| compound | symmetry | system | method | remark | surface energy [J/m2] | experiment |
|---|---|---|---|---|---|---|
| face-centered cubic copper | - | (111) face, 8.4 Å film | revPBE | doubtful: it includes the strain energy of another functional's geometry | 1.2 | Cu (Fm-3m): mean surface energy 1.7 J/m² (approximate, solid-vapour) |
| Ca2Au2Pb | P4/mbm | (100) face, 7.9 Å film | revPBE | doubtful: it includes the strain energy of another functional's geometry | 0.6 | - |
| face-centered cubic elemental tin | - | (111) face, 8.2 Å film | DFT-PBEsol | - | 0.4 | Sn (I41/amd): mean surface energy 0.685 J/m² (at the melting point) |
| ThPt2Si2 | P4/nmm | (100) surface, 4.3 Å film | DFT (LDA) | doubtful: it includes the strain energy of another functional's geometry | 1.7 | - |
| HfCoNiSi2 | I-4m2 | (100) face, 3.7 Å film | RPBE | doubtful: it includes the strain energy of another functional's geometry | 2.1 | - |
| β-trisilicon tetranitride | - | (0001) face, 5.9 Å film | PW91 | doubtful: it includes the strain energy of another functional's geometry | 2.6 | Si3N4 (phase not stated): mean surface energy 1.8 J/m² (clean powder) |
| rock-salt SiC | Fm-3m | (001) surface, 8.1 Å film | DFT-PBE | - | 1.3 | SiC (hexagonal, P63mc): mean surface energy 3 J/m² |
| Ge4Si3C | Cm | (010) surface, 9.4 Å film | DFT (LDA) | doubtful: it includes the strain energy of another functional's geometry | 1.0 | - |
| TaNbN2 | P-3m1 | (10-10) surface, 7.5 Å film | DFT-PBEsol | - | 2.4 | - |
| ordered Sc0.25Al0.75N | Cm | (010) face, 4.8 Å film | SevenNet-l3i5+D3(BJ) (machine-learned potential) | - | 2.2 | - |
| K2PbPCl | Cmmm | (100) face, 6.5 Å film | SCAN | doubtful: it includes the strain energy of another functional's geometry | 0.1 | - |
| GeSiN2O | P21 | (001) face, 9.6 Å film | DFT (LDA) | doubtful: it includes the strain energy of another functional's geometry | 1.7 | - |
| ordered AlP0.5As0.5 | R3m | (11-20) face, 11.9 Å film | DFT (LDA) | doubtful: it includes the strain energy of another functional's geometry | 1.0 | - |
| Ta2WN3 | P-62m | (10-10) surface, 13.4 Å film | DFT-PBEsol | - | 2.7 | - |
| GaSb | I-4m2 | (100) surface, 13.6 Å film | DFT (LDA) | doubtful: it includes the strain energy of another functional's geometry | 0.6 | - |
| α-titanium | P63/mmc | (0001) face, 4.6 Å film | PET-OMat-S (machine-learned potential) | - | 1.6 | Ti (P63/mmc): mean surface energy 1.7 J/m² |
| Ti2N (dititanium nitride) | I41/amd | (001) face, 8.7 Å film | RPBE | doubtful: it includes the strain energy of another functional's geometry | 1.6 | - |
| InCu3O2 | P2 | (100) face, 4.5 Å film | MACE-MPA-0+D3(BJ) (machine-learned potential) | - | 0.9 | - |
| Cu3Ni | Pm-3m | (111) face, 6.1 Å film | EAM (force field) | - | 2.2 | - |
| SnGeSb2Se2Te3 | Cm | (010) face, 5.9 Å film | rSCAN | doubtful: it includes the strain energy of another functional's geometry | 0.1 | - |
| CdSn2O3 | C2/m | (100) face, 4.6 Å film | vdW-DF-C09 | doubtful: it includes the strain energy of another functional's geometry | 0.9 | - |
| MnFe2Co2 | Immm | (001) face, 18.4 Å film | r²SCAN+rVV10 | doubtful: it includes the strain energy of another functional's geometry | 3.0 | - |
| ZnO | F-43m | (110) surface, 9.7 Å film | DFT-r2SCAN | - | 1.2 | - |
| ZnS (zinc monosulfide) | P42/mnm | (001) face, 3.8 Å film | PET-OMat-S (machine-learned potential) | - | 0.4 | - |
| ZrGeO4 | Cmmm | (010) surface, 6.8 Å film | SevenNet-0+D3(BJ) (machine-learned potential) | - | 1.1 | - |
| Ta2Se | P4/nmm | (100) surface, 6.7 Å film | rev-vdW-DF2 | doubtful: it includes the strain energy of another functional's geometry | 2.0 | - |
| ordered Sc0.75Al0.25N | R-3m | (11-20) face, 7.8 Å film | SCAN | doubtful: it includes the strain energy of another functional's geometry | 3.0 | - |
| Mg (elemental magnesium) | R-3m | (10-11) face, 11.0 Å film | DFT (LDA) | - | 0.8 | Mg (P63/mmc): mean surface energy 0.79 J/m² |
| V3Si4As2 | C222 | (001) face, 12.9 Å film | DFT (LDA) | doubtful: it includes the strain energy of another functional's geometry | 2.2 | - |
| Ir2B3 | C2/m | (100) face, 15.7 Å film | optB88-vdW | doubtful: it includes the strain energy of another functional's geometry | 1.7 | - |
| Pb2OFCl | Cmme | (110) face, 5.3 Å film | DFT-PBEsol | doubtful: it includes the strain energy of another functional's geometry | 0.3 | - |
| CdHgSSe | R3m | (11-20) face, 6.4 Å film | PET-OMat-S+D3(BJ) (machine-learned potential) | - | 0.4 | - |